Compound, Space group, Case, Functional, Remark, Effective mass of electrons [m₀]
ordered Mo0.5W0.5O3, #99, -, DFT-r2SCAN, doubtful, 0.26
SrMgPF, P4/nmm, -, SCAN+rVV10, -, 0.45
C16H16N2Se4, #2, -, DFT (LDA), doubtful, 2.17
Bi2CuNaO2Se2, #115, -, LAK, -, 0.28
C11H13ClN2O, #2, -, rVV10, doubtful, 5.33
C2H4N2Te2, #14, -, DFT (LDA), -, 1.10
germanium dioxide (GeO2), #4, -, DFT (LDA), -, 0.48
CdMg2Te4Zn, #8, "[001] axis strained by -1.5%, remaining dimensions unchanged", DFT-r2SCAN, -, 0.18